Task: estimate the PBEsol on r2SCAN+rVV10 geometries result for a zero-bias junction of FE Hf0.5Zr0.5O2(001) (Pca2_1) with C-terminated TaC(111) on both sides (8 cation planes thick, ordered alloy, rock-salt TaC strained to fit the film, single domain, polarization counted from cubic fluorite) (remark: not checked against measurements; an electrode reconstructed; an interface reacted).
Answer: out-of-plane electric field in the film (negative if it opposes the polarization) 3.1 MV/cm

Q: What does LDA give for Pca2_1 Hf0.5Zr0.5O2:(Gd,Si) with 6.25% Gd and 3.12% Si on the cation sublattice and 1.56% charge-compensating V_O on the O sublattice (stress-free, one quasi-random Zr15Hf14Gd2SiO63 cell, single domain, axis 1 the long one and 3 along the polarization as counted from fluorite) (remark: not checked against measurements)?
A: The elastic constant C11 is 359 GPa, the elastic constant C22 is 384 GPa, the elastic constant C33 is 383 GPa, the elastic constant C23 is 137 GPa, the elastic constant C13 is 131 GPa and the elastic constant C12 is 150 GPa.

Q: What does RPBE at r2SCAN's lattice give for a N_{O}-Cu_{Zn} pair in zinc oxide (charge -1, C3v symmetry)?
A: The bond length N-Cu (at the defect) is 1.884 Å.

Q: What does r2SCAN+rVV10 give for antipolar orthorhombic (Pbca) HfO2 with Y on 12.5% of the cation sites and compensating vacancies on 3.12% of the O sites, with the dopants filling adjacent cation planes in turn, normal to the polar phase's b axis (stress-free, Hf28Y4O62 cell)?
A: The mean Bader charge of Y is 2.24 e, the mean Bader charge of Hf is 2.72 e and the mean Bader charge of O is -1.37 e.

Task: estimate the DD-r2SCAN result for a vacancy of N in BN [F-43m] (net spin 0 μB at charge +1 and 1 μB at charge 0) (remark: such values missed their lab check).
Answer: vertical emission energy if radiative (electron capture at charge +1) 0.91 eV, vertical photoionization energy (electron release from charge 0) 2.73 eV, vertical emission energy if radiative (hole capture at charge 0) 3.95 eV and vertical photoionization energy (hole release from charge +1) 5.77 eV

Task: estimate the RPBE-D3//r2SCAN+rVV10 result for atomic N adsorbed on β-Si3N4(0001) with 6.0 Si-H and 6.0 NH per nm² (coverage 0.67 per nm²) (remark: not checked against measurements; at best metastable, as a reacted form is lower in r2SCAN+rVV10; a bond of the surface opens).
Answer: adsorption energy (negative if bound) -1.98 eV and adsorption energy (against half a free N2 molecule) 3.08 eV

Q: What does rev-vdW-DF2//r2SCAN+rVV10 give for the reaction NMe2* → MeN=CH2* + H* (ligand's decomposition on a metal; following HNMe2 → NMe2* + H) on Pt(111) surface, no adsorbates or surface termination groups (1.07 nm² cell) (remark: its electronic state is in doubt)?
A: The activation barrier is 0.13 eV and the reverse barrier is 0.64 eV.

Q: What does PW6B95-D3(BJ)//ωB97X-D3(BJ) give for the gas-phase ligand exchange RuH(O)F3 + SiH4 → RuH2(O)F2 + SiH3F (remark: not checked against measurements; a species has a lower, rearranged form)?
A: The activation enthalpy at 298 K (from separated reactants, singlet path) is 44.9 kJ/mol.

Q: What does r²SCAN give for substitutional Ni on the Rh site at the Σ3 (112)[1-10] symmetric tilt grain boundary of CsCl-type RhAl (one solute atom per 0.87 nm²) (remark: not checked against measurements)?
A: The segregation energy from a substitutional site in bulk RhAl (negative if bound) (most stable site) is -0.40 eV.

Task: estimate the transition-state theory on ωB97M-V//r2SCAN+rVV10 result for the reaction Ge-H* + AlCl3 → Ge-AlCl2* + HCl (ligand exchange on a hydrogen-ended surface) on Ge(100)-2×1 with both atoms of every dimer capped by a single H (1.28 nm² cell) (remark: not checked against measurements; a higher saddle may lie on the way; other bonds change too).
Answer: log10 of the rate of crossing the barrier in s⁻¹ (from the gas at 1 Torr, per free site, 200 °C) -6.2, log10 of the rate of crossing the barrier in s⁻¹ (from the gas at 1 Torr, per free site, 300 °C) -4.8, log10 of the rate of crossing the barrier in s⁻¹ (from the gas at 1 Torr, per free site, 400 °C) -3.7, log10 of the rate constant of crossing the barrier in s⁻¹ (from the adsorbed state, 100 °C) -8.6, log10 of the rate constant of crossing the barrier in s⁻¹ (from the adsorbed state, 200 °C) -4.0 and log10 of the rate constant of crossing the barrier in s⁻¹ (from the adsorbed state, 300 °C) -1.0

Q: What does ωB97X-D3(BJ) give for the product complex of the gas-phase ligand exchange Cu(iPr-amd) + Al(C2H5)3 → Cu(C2H5) + Al(iPr-amd)(C2H5)2 (singlet; iPr-amd: N,N'-diisopropylacetamidinate)?
A: The entropy at 298 K and 1 bar relative to the separated reactants is -210.1 J/(mol K), the Cu-Al distance (additional bond between the two reactants) is 2.46 Å, the Cu-Al Mayer bond order (additional bond between the two reactants) is 0.23, the Cu-C distance (additional bond between the two reactants) is 2.09 Å, the Cu-C Mayer bond order (additional bond between the two reactants) is 0.45 and the Cu-H distance (additional bond between the two reactants) is 1.97 Å.

Q: What does HSE06 give for interstitial H near the interfaces of HfO2 over SiO2 on Si(110) (1.2 Å into the Si from interface 1, the upper (110) face of Si against SiO2, bonded to 1 O at charge +1, bonded to 1 Si at charge -1) (remark: one site in one model; its depth differs with its charge; this method missed its lab check)?
A: The transition level above valence band of Si (+1/-1) is 0.85 eV, the transition level below conduction band of Si (+1/-1) is 0.28 eV, the transition level above valence band of amorphous SiO2 (+1/-1) is 4.39 eV, the transition level below conduction band of amorphous SiO2 (+1/-1) is 3.08 eV, the transition level above valence band of amorphous HfO2 (+1/-1) is 3.70 eV and the transition level below conduction band of amorphous HfO2 (+1/-1) is 1.85 eV.